Calculated properties

formula & symmetry & functional & mean energy of the longitudinal polar phonons [meV] \\
\hline
MgAs$_{2}$Se$_{4}$ & R-3m, #166 & r2SCAN+rVV10 and r2SCAN & 24 \\